Calculated properties

Task: estimate the transition-state theory on HSE06-D3(BJ)//r²SCAN+rVV10 result for the reaction Ru(C6H6)(chd) → Ru(C6H6)* + chd (Ru(C6H6)(chd) = (benzene)(1,3-cyclohexadiene)ruthenium) at a full inhibitor layer of acetic acid (bound by AcOH + OH* → C2H3O2* + H2O; 3.4 per nm²), less one molecule per cell, on OH-terminated amorphous SiO2 (4.1 OH nm⁻²) (A = 1.45 nm², P = 10 Pa) (remark: not checked against measurements; from a constrained structure, not a true saddle; one patch of a glass that a learned potential made; the constraint may raise the top; the slab has a lower form; the true top may be higher; with estimated vibrations).
Answer: log10[k(250 °C)/s⁻¹] for the adsorbed precursor state reacting -17.4

Task: estimate the transition-state theory on rev-vdW-DF2//r²SCAN+rVV10 result for the reaction N-H* + Mo(NMe2)4 → N-Mo(NMe2)3* + HNMe2 (Mo(NMe2)4 = tetrakis(dimethylamido)molybdenum) on β-Si3N4(0001) slab carrying 6.0 OH and 6.0 NH surface groups per nm² (A = 1.50 nm², P = 10 Pa) (remark: this method missed its lab check on sticking probabilities; a higher saddle may lie on the way; an unconfirmed saddle; its electronic state is in doubt; the slab has a lower form; with estimated vibrations).
Answer: log10[k(250 °C)/s⁻¹] for the adsorbed precursor state reacting -2.8

Task: estimate the transition-state theory on rev-vdW-DF2//r²SCAN+rVV10 result for the reaction Ru(tmm)(CO)3 → Ru(tmm)(CO)2* + CO (Ru(tmm)(CO)3 = tricarbonyl(trimethylenemethane)ruthenium) at a full inhibitor layer of trimethoxy(propyl)silane (bound by Si(nPr)(OMe)3 + H* → SiC5H13O2* + CH4O; 2.0 per nm²), less one molecule per cell, on OH-terminated amorphous TiO2 (4.1 OH nm⁻²) (A = 1.46 nm², P = 10 Pa) (remark: not checked against measurements; an unconfirmed saddle; one patch of a glass that a learned potential made; with estimated vibrations).
Answer: log10[k(250 °C)/s⁻¹] for the adsorbed precursor state reacting -6.6

Q: What does transition-state theory on rev-vdW-DF2//r²SCAN+rVV10 give for the reaction SiHCl3 → SiHCl2* + Cl* (opening one of the surface's Si-Si bonds) on Cl-passivated Si(100)-2×1 with each dimer atom bonded to one Cl (A = 1.18 nm², P = 10 Pa) (remark: this method missed its lab check on sticking probabilities; a higher saddle may lie on the way; an unconfirmed saddle; with estimated vibrations)?
A: The log10[k(250 °C)/s⁻¹] for the adsorbed precursor state reacting is -18.2.